Simulation summary

Within r2SCAN ΔSCF, an O atom (neighbours Zn at 1.87 Å (which has 3 O), Ga at 1.94 Å (5 O), In at 2.18 Å (6 O), Ga at 2.20 Å (5 O); 2.79 Å from the defect) at an O vacancy (charge +2; the missing O was bonded to 1 Ga and 2 Zn; nearest metals Zn at 2.2 Å, Zn at 2.4 Å, Ga at 2.5 Å, Ga at 2.7 Å and Ga at 2.7 Å) in a-InGaZnO4 (cooling rate 270 K/ps) (remark: not checked against measurements; a learned potential made the glass; includes a lasting rearrangement of the glass; without the cell's charged background, about 0.2 eV higher per unit of positive charge) is found to have an O 1s BE shift vs. mean O BE of the defect-free film of 0.49 eV.